Computed values

## gallium(III) arsenide, Pt at an interstitial site, neutral
PBEsol results
distance from Pt to Ga (the 3 nearest Ga): 2.49 Å
distance from Pt to As (the 3 nearest As): 2.52 Å